Computed values

With MACE-MPA-0+D3(BJ) (machine-learned potential), we obtain for Y4Cu4O4Se3S (I4mm) an incompressibility of 76 GPa.
With HISS, we obtain for Ti2Bi(100) surface (I4/mmm) (slab thickness = 8.1 Å) (remark: doubtful: it includes the strain energy of another functional's geometry) a surface formation energy of 1.40 J/m^2.
With HISS+SOC, we obtain for the (11-20) surface of RaSnF6 (R-3) (3.8 Å film) an E_vac − E_CBM of 2.58 eV.
With SevenNet-0 (machine-learned potential), we obtain for Sc5Ni4Zn (P4/mmm) an incompressibility of 95 GPa.
With LDA, we obtain for the (100) surface of Zr2TiRuN4 (P21/m) (10.2 Å film) (remark: doubtful: it includes the strain energy of another functional's geometry) a surface formation energy of 2.84 J/m^2.
Calculations on S incorporated on the Se sublattice (S_{Se}) in chalcopyrite CuInSe2 (1/16 substitution) with HSE06 (remark: doubtful: it includes the strain energy of another functional's geometry) yield a ΔE_sub of -0.05 eV.
With HSEsol, we obtain for Heusler MnCo2Si a density of electronic states g(E) within roughly 0.4 eV on either side of the Fermi level of 0.256 states/eV per atom, a near-E_F spin polarization of 37.29 % and a largest local spin magnetic moment μ_spin of 3.439 μ_B. As measured, MnCo2Si (Fm-3m) has an ordered moment of 3.57 μB (Heusler, for Mn).
Calculations on Ga4AlAs4Sb(11-20) surface (R3m) (slab thickness = 4.1 Å) with HSE06 yield a mean nearest-neighbour (NN) spacing of 2.421 Å, a slab thickness between the outermost nuclei of 2.992 Å and a shortest interatomic contact of 2.390 Å.
With TM, we obtain for a neutral Fe vacancy (13-fold site) in Fe6BGe2 (P-62m) (27-atom cell) a density of electronic states g(E) within roughly 0.4 eV on either side of the Fermi level of 0.601 states/eV per atom, a near-E_F spin polarization of -43.60 %, a total magnetization of the cell of 35.73 μ_B and a largest local spin magnetic moment μ_spin of 2.324 μ_B.
With r²SCAN, we obtain for Sr2Ca2Zn3 (R-3m) a density of electronic states g(E) within roughly 0.4 eV on either side of the Fermi level of 0.761 states/eV per atom.
With TM, we obtain for SrCa3Zr4O12 (P-42m) a mean atomic volume of 13.4 Å³/atom.
Calculations on the (10-10) surface of IrNi (R-3m) (6.1 Å film) with PBEsol yield a density of electronic states g(E) within roughly 0.2 eV on either side of the Fermi level of 1.717 states/eV per atom.